Calculated properties

formula	case	theory	remark	ionization potential [eV]
HfSnMoS6	free-standing 2D crystal	r2SCAN	-	5.84
Al2SeS	free-standing 2D crystal	HSE06@PBE	doubtful	6.57
Bi2Se3 (bismuth selenide)	free-standing 2D crystal	HSE06	-	6.43
GeSb2Se2Te2	free-standing 2D crystal, -0.75% uniaxial strain along the shortest lattice vector	r2SCAN+SOC	doubtful	5.96
BN (boron nitride)	free-standing 2D crystal	PBEsol	-	5.89
InTe (indium monotelluride)	free-standing 2D crystal, in-plane strain: +1%, biaxial	PBE	-	5.38
WMoSe4	free-standing 2D crystal	PBE	-	4.98
MnTiCl6	free-standing 2D crystal, in-plane strain: -1.2%, biaxial	PBE	-	6.21
InSb3Te6	sheet	PBEsol	doubtful	5.06
Hf2TiSe6	free-standing 2D crystal	r2SCAN	-	5.52
MoTe2 (molybdenum ditelluride)	free-standing 2D crystal	LAK	-	4.92
TlGaS2 (thallium gallium disulfide)	free-standing 2D crystal, in-plane strain: +2%, biaxial	LDA	doubtful	6.81
Sb2Te3 (antimony telluride)	free-standing 2D crystal	HSE06@PBE	-	5.22
MoSe2 (molybdenum diselenide)	free-standing 2D crystal	HSEsol	-	5.81
WMoS4	free-standing 2D crystal, in-plane strain: +0.5%, biaxial	LDA	-	6.07
WMoO6	sheet, +1.5% biaxial strain in its plane	HSE03	doubtful	9.21
Sn2Ge2SSe3	free-standing 2D crystal, in-plane strain: -0.5%, biaxial	HSEsol	doubtful	4.43
WMoS2Se2	free-standing 2D crystal	PBE+rVV10L	doubtful	5.35
GeTaVS6	free-standing 2D crystal, uniaxial strain εyy = +1.5%, y in-plane and ⊥ shortest lattice vector	PBE	-	5.73
Bi2Te2Se	free-standing 2D crystal, in-plane strain: +3%, biaxial	PBE+D3(BJ)	doubtful	6.05
CdBr2 (cadmium bromide)	free-standing 2D crystal	PBEsol	-	7.17
Sn2SSe	free-standing 2D crystal, in-plane uniaxial ε = +3.2%, ⊥ shortest lattice translation, other dimensions kept constant	PBE	-	4.53
TlI (thallium iodide)	free-standing 2D crystal, in-plane strain: +1%, biaxial	PBE	-	5.42
WSSe	free-standing 2D crystal	HSE06@PBE	doubtful	5.24
WS2 (tungsten disulfide)	free-standing 2D crystal	rev-vdW-DF2	-	5.85
ZrSnS4	free-standing 2D crystal	PBEsol	-	6.50
MoSSe	free-standing 2D crystal, in-plane strain: +1%, biaxial	PBE	doubtful	5.40
W2S3Se	free-standing 2D crystal, in-plane strain: +0.75%, biaxial	TPSS	doubtful	5.40
W2MoS4Se2	free-standing 2D crystal, in-plane strain: +3%, biaxial	HSE03	doubtful	6.04
Sn2S3Se	free-standing 2D crystal, uniaxially strained by +6% along a shortest lattice vector, transverse dimensions unchanged	PBEsol	-	6.59
Sc4Se3Te3	free-standing 2D crystal	PBE	-	5.36
HfSSe	free-standing 2D crystal	HSE06	doubtful	6.19